Compound	Space group	Functional	Result
ordered ZrBr0.5Cl1.5	Pnma	HSEsol	volume per atom 24.3 Å^3/atom
IrMg2H7	Fm-3m	PBE	D_calc 5.53 g/cm3; ΔE vs. competing phases 112 meV per atom; E_coh 2.79 eV per atom